DFT results

## [Ni(C2H8N2)3]2+ in water, octahedral, triplet, ligand bound by 6 amine N; ligand, in any protonation state: ethylenediamine
B3LYP-D4/C-PCM with no outer waters results
highest vibrational wavenumber in the harmonic approximation: 3559 1/cm

## aqueous [TaO(C2H3O2)2(OH)2(H2O)]⁻, distorted octahedral, singlet, ligand bound by 2 carboxyl O; ligand, in any protonation state: acetate
B3LYP-D4/C-PCM with no outer waters results
highest vibrational wavenumber in the harmonic approximation: 3806 1/cm